DFT results

Task: estimate the r²SCAN+rVV10 result for zinc-blende GaN with charge-compensating vacancies on 2.08% of the cation sublattice and 2.08% of the N sublattice (unstrained Ga47N47 supercell).
Answer: mean atomic charge of Ga from Bader analysis 1.63 e and mean atomic charge of N from Bader analysis -1.63 e

Q: What does r²SCAN+rVV10 give for Nd-doped layered hexagonal GaN (16.7% of cation sites, layers held flat) (zero external stress, random alloy modelled by one Ga40Nd8N48 SQS)?
A: The mean atomic charge of Ga from Bader analysis is 1.64 e, the mean atomic charge of Nd from Bader analysis is 1.90 e and the mean atomic charge of N from Bader analysis is -1.68 e.